Computed values

According to r2SCAN on HSE06 geometries, an In-for-Ga substitution paired with a Ga vacancy (In$_{Ga}$–V$_{Ga}$) in GaN (charge -1, spin 1, about Cs symmetry, nucleus: Ga with 4 N at 1.92 to 1.95 Å, 1.93 Å from the atom with the most spin, mean of 2 alike) (remark: the sign means little, as η is near 1) has an e²qQ/h for ⁶⁹Ga of -9.34 MHz.
At the r2SCAN+rVV10 level, a freestanding ZrO$_2$ membrane with (100) faces and 6 cation layers, derived from the polar oIII polymorph (Pca2_1) (1×2 surface supercell, polar axis c, bare, 1 Hf on the Zr sublattice per 51 Å² cell, dopants in the middle layers) (remark: not checked against measurements; the doped film is only metastable) shows a solution energy (taking up monoclinic HfO2 and giving off monoclinic ZrO2) of 0.025 eV per Hf and an absolute change on doping in the vacuum-level difference between the two faces of 0.02 eV.